HSE06 predicts that tetragonal AgCaInMgSe4 [I-4, no. 82] has a shear modulus (Hill average) of 10.76 GPa, a Young's modulus (Hill average) of 29.76 GPa, an energy of mixing from Mg2AgInSe4 and Ca2AgInSe4 in the I-42m structure of -1.967 meV/atom, a Poisson's ratio (Hill average) of 0.383, a longitudinal speed of sound in a polycrystal of 3.653 km/s and a transverse speed of sound in a polycrystal of 1.591 km/s.

r²SCAN predicts that tetragonal europium hydride chloride (EuHCl) [P4/nmm, no. 129] has a shear modulus (Hill average) of 28.61 GPa, a Young's modulus (Hill average) of 70.93 GPa, an elastic constant C11 of 85.14 GPa, an elastic constant C12 of 25.44 GPa, an elastic constant C13 of 31.45 GPa and an elastic constant C33 of 63.72 GPa.

MACE-MPA-0 (machine-learned potential) predicts that monoclinic AgAlCu [P21/m, no. 11] has a shear modulus (Hill average) of 30.40 GPa, a Young's modulus (Hill average) of 82.86 GPa, a Poisson's ratio (Hill average) of 0.363, a longitudinal speed of sound in a polycrystal of 4.369 km/s, a transverse speed of sound in a polycrystal of 2.027 km/s and an elastic Debye temperature of 276.6 K.

SevenNet-0 (machine-learned potential) predicts that monoclinic IO5Sr2 [C2, no. 5] has a shear modulus (Hill average) of 22.34 GPa, a Young's modulus (Hill average) of 59.49 GPa, a Poisson's ratio (Hill average) of 0.332, a longitudinal speed of sound in a polycrystal of 4.584 km/s, a transverse speed of sound in a polycrystal of 2.301 km/s and an elastic Debye temperature of 288.9 K.

PET-OMat-S (machine-learned potential) predicts that CoGa2 [Cmcm] has a shear modulus (Hill average) of 55.23 GPa, a Young's modulus (Hill average) of 144.4 GPa, a Poisson's ratio (Hill average) of 0.307, a longitudinal speed of sound in a polycrystal of 5.034 km/s, a transverse speed of sound in a polycrystal of 2.655 km/s and an elastic Debye temperature of 366.6 K.

EAM (force field) predicts that AgPtCu10 [I4/mmm] has a shear modulus (Hill average) of 33.13 GPa, a Young's modulus (Hill average) of 90.06 GPa, a highest zone-centre vibration of the computed cell of 258.0 cm⁻¹, a Poisson's ratio (Hill average) of 0.359, a longitudinal speed of sound in a polycrystal of 3.816 km/s and a transverse speed of sound in a polycrystal of 1.789 km/s.

PET-OMat-S (machine-learned potential) predicts that rhombohedral CoFe3NbZr [R3m, no. 160] (remark: not the ground state) has a shear modulus (Hill average) of 61.03 GPa, a Young's modulus (Hill average) of 160.0 GPa, a highest zone-centre vibration of the computed cell of 337.9 cm⁻¹, an energy of mixing from ZrNbCo4 and ZrNbFe4 in the F-43m structure of 2.571 meV/atom, a Poisson's ratio (Hill average) of 0.311 and a longitudinal speed of sound in a polycrystal of 5.170 km/s.

PET-MAD-S 1.6 (machine-learned potential) gives orthorhombic InLaPo2 [Amm2, no. 38] a shear modulus (Hill average) of 24.20 GPa, a Young's modulus (Hill average) of 61.42 GPa, a Poisson's ratio (Hill average) of 0.269, a longitudinal speed of sound in a polycrystal of 3.029 km/s, a transverse speed of sound in a polycrystal of 1.703 km/s and an elastic Debye temperature of 175.2 K.

MACE-MPA-0 (machine-learned potential) predicts that rhombohedral BaF6Mo [R-3, no. 148] has a shear modulus (Hill average) of 13.44 GPa, a Young's modulus (Hill average) of 34.21 GPa, an elastic constant C11 of 41.55 GPa, an elastic constant C12 of 10.07 GPa, an elastic constant C13 of 22.22 GPa and an elastic constant C33 of 34.25 GPa.

MACE-MPA-0 (machine-learned potential) predicts that SnNi2Se3 [P-3m1] has a shear modulus (Hill average) of 24.29 GPa, a Young's modulus (Hill average) of 63.27 GPa, an elastic constant C11 of 98.86 GPa, an elastic constant C12 of 42.48 GPa, an elastic constant C13 of 39.09 GPa and an elastic constant C33 of 59.49 GPa.

PET-OMat-S (machine-learned potential) predicts that monoclinic CaCl4I2RbV [C2, no. 5] has a shear modulus (Hill average) of 4.76 GPa, a Young's modulus (Hill average) of 12.52 GPa, a highest zone-centre vibration of the computed cell of 293.7 cm⁻¹, an energy of mixing from RbCaVCl6 and RbCaVI6 in the P312 structure of -6.974 meV/atom, a Poisson's ratio (Hill average) of 0.315 and a longitudinal speed of sound in a polycrystal of 2.443 km/s.

MACE-MPA-0 (machine-learned potential) gives LaMnRuP2 [I-4m2] (remark: doubtful: it relaxed to a cell whose proportions differ from the given one's by over 8%) a shear modulus (Hill average) of 40.90 GPa, a Young's modulus (Hill average) of 106.4 GPa, an elastic constant C11 of 188.1 GPa, an elastic constant C12 of 79.21 GPa, an elastic constant C13 of 70.83 GPa and an elastic constant C33 of 79.50 GPa.